DFT results

Within HSE06-D3(BJ)//r2SCAN+rVV10, the reaction O-H* + HfI4 → O-HfI3* + HI at a full inhibitor layer of bis(dimethylamino)dimethylsilane (bound by SiMe2(NMe2)2 + H* → SiC4H12N* + C2H7N; 2.1 per nm²) on a-SiO2 slab with 4.1 surface OH per nm² (1.45 nm² cell) (remark: not checked against measurements; one patch of a glass that a learned potential made; the slab has a lower form) is found to have a transition-state energy (relative to the separated reactants) of -0.30 eV, an activation barrier (from the adsorbed state) of 0.64 eV, a shift of the transition-state energy by the inhibitor (inhibited less uninhibited surface, each at its best site) of 0.63 eV, a reaction energy (from the separated reactants to the adsorbed products) of -0.41 eV and a reaction energy (from the separated reactants to the separated products) of -0.62 eV.
Within optB88-vdW//r2SCAN+rVV10, the reaction Ru(EtCp)2 → C14H17Ru* + H* (by C-H scission; Ru(EtCp)2 = bis(ethylcyclopentadienyl)ruthenium) at a full inhibitor layer of bis(dimethylamino)dimethylsilane (bound by SiMe2(NMe2)2 → SiC4H12N* + C2H6N*; 1.3 per nm²), less one molecule per cell, on W(110) (clean surface) (1.48 nm² cell) (remark: not checked against measurements) is found to have a transition-state energy (relative to the separated reactants) of -2.09 eV, an activation barrier (from the adsorbed state) of 0.67 eV, a shift of the transition-state energy by the inhibitor (inhibited less uninhibited surface, each at its best site) of 1.03 eV and a reaction energy (from the separated reactants to the adsorbed products) of -2.98 eV.
The reaction N-H* + MoO2(acac)2 → N-MoO2(acac)* + Hacac (MoO2(acac)2 = bis(acetylacetonato)dioxomolybdenum) on a-Si3N4 slab terminated by NH2 (4.3 nm⁻²) and NH (4.3 nm⁻²) (2.33 nm² cell) was studied in ωB97M-V//r2SCAN+rVV10 (remark: r2SCAN+rVV10 missed its lab check on barriers; a lower path may exist; its edge-sharing tetrahedra may be unusually reactive; one patch of a glass that a learned potential made; the slab has a lower form), where its transition-state energy (relative to the separated reactants) equals -0.49 eV.
Within optB88-vdW//r2SCAN+rVV10, the reaction CoCp(CO)2 → Co(C5H5)(CO)* + CO* (CoCp(CO)2 = dicarbonyl(cyclopentadienyl)cobalt) at a full inhibitor layer of (dimethylamino)trimethylsilane (bound by SiMe3(NMe2) → SiC5H14N* + ½ H2; 1.9 per nm²), less one molecule per cell, on Ru(0001) (clean surface) (1.57 nm² cell) (remark: not checked against measurements) is found to have a transition-state energy (relative to the separated reactants) of -2.96 eV.
Within r2SCAN+rVV10, the reaction HfCl4 → HfCl3* + Cl* at a full inhibitor layer of butylphosphonic acid (bound by BuPO3H2 → PC4H10O3* + ½ H2; 5.6 per nm²) on clean TiN(100) (1.78 nm² cell) (remark: not checked against measurements; from a constrained structure, not a true saddle) is found to have a transition-state energy (relative to the separated reactants) of 7.26 eV and a shift of the transition-state energy by the inhibitor (inhibited less uninhibited surface, each at its best site) of 9.30 eV.
The reaction O-H* + MoOCl4 → O-MoOCl3* + HCl at a full inhibitor layer of (dimethylamino)trimethylsilane (bound by SiMe3(NMe2) + H* → SiC3H9* + C2H7N; 2.7 per nm²), less one molecule per cell, on a-Al2O3 slab with 7.2 surface OH per nm² (1.11 nm² cell) was studied in optB88-vdW//r2SCAN+rVV10 (remark: not checked against measurements; one patch of a glass that a learned potential made; the slab has a lower form), where its transition-state energy (relative to the separated reactants) equals -0.83 eV, its activation barrier (from the adsorbed state) equals 0.19 eV, its shift of the transition-state energy by the inhibitor (inhibited less uninhibited surface, each at its best site) equals 0.37 eV, its reaction energy (from the separated reactants to the adsorbed products) equals -1.58 eV and its reaction energy (from the separated reactants to the separated products) equals -1.32 eV.
The reaction HfCp(NMe2)3 → Hf(C5H5)(NMe2)2* + NMe2* (dissociative adsorption) on bare monoclinic HfO2(-111) (1.31 nm² cell) was studied in rev-vdW-DF2//r2SCAN+rVV10 (remark: r2SCAN+rVV10 missed its lab check on barriers; a higher saddle may lie on the way; the saddle covers only a later part of the step; the saddle may be that of another motion), where its transition-state energy (relative to the separated reactants) equals -1.46 eV and its reverse barrier equals 0.81 eV.
The reaction Mo(NMe2)4 → Mo(NMe2)3* + NMe2* (Mo(NMe2)4 = tetrakis(dimethylamido)molybdenum) at a full inhibitor layer of acetylacetone (enol) (bound by Hacac → C5H7O2* + ½ H2; 3.3 per nm²) on bare Mo(110) (1.54 nm² cell) was studied in optB88-vdW//r2SCAN+rVV10 (remark: not checked against measurements; from a constrained structure, not a true saddle; the inhibitors move aside, over an unknown barrier), where its transition-state energy (relative to the separated reactants) equals 4.24 eV, its activation barrier (from the adsorbed state) equals 5.13 eV and its shift of the transition-state energy by the inhibitor (inhibited less uninhibited surface, each at its best site) equals 8.07 eV.